First-principles data

ordered Zn₀.₂Hg₀.₈Se₀.₄Te₀.₆ in No. 8; r2SCAN; theoretical band gap 0.00 eV